r2SCAN run on silver impurity at the CSL Σ9 (114)[1-10] symmetric tilt boundary in fcc copper, one solute atom per 1.08 nm² (remark: not checked against measurements) finished: energy change on moving the solute from a substitutional site in bulk Cu to its most stable site on either fracture surface = -0.77 eV